Calculated properties

- the reaction Al(CH3)* → Al* + CH3* on Al-terminated NiAl(100): RPBE//rev-vdW-DF2 (remark: this method puts whole depositions too far uphill) reaction energy (each species adsorbed separately) 0.01 eV
- Si2H6* → 2 SiH3* on F-precovered Ru(0001) (11.8 F/nm²), surface cell area 1.02 nm²: rev-vdW-DF2 (remark: not checked against measurements; it may split as it lands; an adsorbed state may be short-lived) reaction energy (each species adsorbed separately) -0.59 eV
- CH3NH* → CH3N* + H* on Pt(111): r²SCAN+rVV10//rev-vdW-DF2 (remark: not checked against measurements) reaction energy (each species adsorbed separately) -0.43 eV
- the reaction CH2CO* → CH2* + CO* on Ir(100): rev-vdW-DF2 (remark: not checked against measurements) reaction energy (each species adsorbed separately) -0.63 eV
- amorphous SiC:H with a hydrogen content of 42 at.% (simulation cell Si40C44H60), reaction Si-Si + CH3OH → Si-OCH3 + H-Si of one molecule with one Si-Si bond, minimum from a search over such bonds: r²SCAN+rVV10 (remark: this method missed its lab check on reaction energies; the glass is a bond-switching model) reaction energy (from the free gas and the empty glass, negative if favourable) -0.40 eV
- breakdown of Al(CH3)Cl already adsorbed on rhodium (100) into AlCl* and CH3*: RPBE//rev-vdW-DF2 (remark: this method puts whole depositions too far uphill) reaction energy (each species adsorbed separately) -0.41 eV
- a-SiOCN containing 11 at.% H (Si40O40N18C10H14 cell), reaction Si-C + HBr → Si-Br + H-C of one molecule with one Si-C bond, at a 1.98 Å bond chosen for low transition-state and product energies, attacked Si: 2 O + 1 N + 1 C, leaving C: 2 H + 2 Si at 97°, 109° and 140° to the bond: r²SCAN on r²SCAN+rVV10 geometries (remark: the same calculation in r2SCAN+rVV10 missed its lab check on reaction energies; the glass is a bond-switching model) reaction energy (from the free gas and the empty glass, negative if favourable) -2.35 eV
- H atom transfer from adsorbed CH2C(CH)CH2 to the Al-terminated Ni2Al3(10-11) surface, leaving CH2C(C)CH2*: optB88-vdW//rev-vdW-DF2 (remark: not checked against measurements) reaction energy (each species adsorbed separately) 0.14 eV
- MoCl5* dissociation to MoCl4* + Cl* over Si-precovered, Si-terminated Mo3Si(110) (8.9 adatoms/nm²), surface cell area 1.35 nm²: r²SCAN+rVV10//rev-vdW-DF2 (remark: this method puts whole depositions too far uphill; it may split as it lands) reaction energy (each species adsorbed separately) -0.63 eV
- GaN(0001) surface with spectator H adatoms away from the reaction site, reaction SiH3* + H* → SiH4(g) (recombinative desorption) at two neighbouring top atoms (Ga-SiH3 and Ga-H), 75% H coverage of the top-layer atoms, lateral cell area 1.05 nm²: RPBE//r²SCAN+rVV10 (remark: not checked against measurements; the surface rearranged as it relaxed) reaction energy (to the separated products) 1.81 eV, reaction energy (to the adsorbed products, before desorption) 1.91 eV, desorption energy of the gaseous product -0.10 eV
- H2O* + Cl* → HCl* + OH* step on the (0001) surface of Ti5Si3 with mixed Si/Ti termination: optB88-vdW//rev-vdW-DF2 (remark: not checked against measurements; the program warned about an electronic state) reaction energy (each species adsorbed separately) 0.85 eV
- reaction Ti(N(CH3)2)2(Cp)* → Ti(N(CH3)2)(Cp)* + N(CH3)2* on Si/Ti-terminated C54-TiSi2(131) (axes a < b < c): r²SCAN+rVV10//rev-vdW-DF2 (remark: this method puts whole depositions too far uphill) reaction energy (each species adsorbed separately) -0.47 eV
- otherwise unpassivated InAs(110) surface, reaction Al(CH3)2* → AlCH3* + CH3* (decomposition of an adsorbed fragment; the group's CH3 moves to a surface In atom that is bonded to its site, and its Al atom bonds to a surface As atom that is two bonds from its site) at two bonded surface atoms (In-CH3 and As-Al(CH3)2), 1.57 nm² surface cell: rev-vdW-DF2//r²SCAN+rVV10 (remark: not checked against measurements; the surface rearranged as it relaxed) reaction energy 0.51 eV, reaction energy (to the product, at the best site found) 0.12 eV
- Ge(110):H with one H per top Ge, etch step (*Ge)(*GeH)GeCl2 + Cl(g) → Ge-Cl-Ge, with the radical bridging the two atoms whose bond has parted (Cl• breaking the Ge-Ge chain bond; once the site has reacted with 1 HCl), 1.36 nm² surface cell: r²SCAN+rVV10 (remark: not checked against measurements; other bonds change too; without the halogen atom's spin-orbit coupling) reaction energy (from the separated reactants to the product) -2.25 eV
- the reaction Ta(N(CH3)2)5* + H* → Ta(N(CH3)2)4* + HN(CH3)2* on N-terminated ε-TaN(10-11): r²SCAN+rVV10//rev-vdW-DF2 (remark: this method puts whole depositions too far uphill) reaction energy (each species adsorbed separately) -1.60 eV
- reaction SiHCl3* → SiHCl2* + Cl* on Si-terminated IrSi(011) (axes b < a < c) precovered with 2.5 CH2CHCH2 per nm², surface cell area 1.57 nm²: RPBE//rev-vdW-DF2 (remark: not checked against measurements) reaction energy (each species adsorbed separately) -0.18 eV